DFT results

formula  case  theory  remark  reactive adsorption energy from the gas (negative if exothermic) [eV]
AlMe2(OiPr) adsorbed on bare bixbyite In2O3(111)  coverage 0.56 per nm², reacted: split into AlC4H10O (on In and O) and CH3 (on O), 1 Al-C bond opened  r²SCAN+rVV10  not checked against measurements; electrons probably enter the slab's conduction band, so it's sensitive to the cell and method; counts from the monomer, though the vapour can be largely dimers; other products may be lower  -3.37